Computed values

crystal  symmetry  case  theory  remark  result
copper bismuth zirconium sulfide (CuBiZrS4)  Imma  -  r2SCAN  -  lowest optical-branch frequency at the BZ center (negative for an imaginary mode) 40.40 cm-1
Sc2Se2Te  Immm  -  PET-OMAD-S+D3(BJ) (machine-learned potential)  -  lowest optical-branch frequency at the BZ center (negative for an imaginary mode) 51.62 cm-1; mean phonon thermal conductivity κ_ph at a temperature of 300 K 6.864 W m-1 K-1; direction-averaged lattice contribution to the thermal conductivity at room temperature with every element isotopically pure 6.975 W m-1 K-1
yttrium gold germanide (Y2AuGe)  Amm2  -  PBEsol  -  lowest optical-branch frequency at the BZ center (negative for an imaginary mode) 83.99 cm-1
rubidium cadmium yttrium bromide (RbCdYBr6)  P312  -  r2SCAN  -  lowest optical-branch frequency at the BZ center (negative for an imaginary mode) 31.61 cm-1; mean electronic dielectric constant ε_∞ 2.914; orientationally averaged refractive index in the long-wavelength limit 1.707; signed birefringence (n_ε − n_ω) -0.118
cobalt hafnium silicide (Co2HfSi2)  I4/mmm  (100) plane strained biaxially by +1.5%  CHGNet 0.3.0 (machine-learned potential)  -  lowest optical-branch frequency at the BZ center (negative for an imaginary mode) 75.79 cm-1
Pt2CuZn  Pmmm  -  HSE06  -  lowest optical-branch frequency at the BZ center (negative for an imaginary mode) 84.53 cm-1
KLiMgTe2  P3m1  -  HSE06  -  lowest optical-branch frequency at the BZ center (negative for an imaginary mode) 56.33 cm-1
MgTlBiCl6  P312  -  PBEsol  -  lowest optical-branch frequency at the BZ center (negative for an imaginary mode) 27.75 cm-1; mean electronic dielectric constant ε_∞ 3.575; orientationally averaged refractive index in the long-wavelength limit 1.891; signed birefringence (n_ε − n_ω) -0.070
Ruddlesden-Popper Sr3Fe2O6  -  -  rigid-ion Morse (force field)  not the ground state  lowest optical-branch frequency at the BZ center (negative for an imaginary mode) 72.78 cm-1
lanthanum manganese silicide (LaMnSi)  P4/nmm  constrained to the LaMnGe lattice  PBEsol  -  lowest optical-branch frequency at the BZ center (negative for an imaginary mode) 82.68 cm-1
intermetallic Ag3Ga  Pm-3m  (111) plane strained biaxially by +1.6%  HSE06  -  lowest optical-branch frequency at the BZ center (negative for an imaginary mode) 76.77 cm-1
nickel aluminum germanide (Ni2Al2Ge)  P-3m1  -  HSE06  -  lowest optical-branch frequency at the BZ center (negative for an imaginary mode) 130.3 cm-1
titanium lead germanide (Ti8PbGe3)  Imm2  7.5 GPa  PBEsol  -  lowest optical-branch frequency at the BZ center (negative for an imaginary mode) 93.04 cm-1
beta-BaZrP2O8  -  -  PBEsol0  -  lowest optical-branch frequency at the BZ center (negative for an imaginary mode) -43.02 cm-1
copper tin gallium oxide (CuSn2GaO4)  C2/m  +3% [001] uniaxial strain  r2SCAN  -  lowest optical-branch frequency at the BZ center (negative for an imaginary mode) 78.04 cm-1
indium gallium aluminum phosphide (In2GaAl2P5)  I-4m2  -  GFN1-xTB (tight binding)  -  lowest optical-branch frequency at the BZ center (negative for an imaginary mode) 50.94 cm-1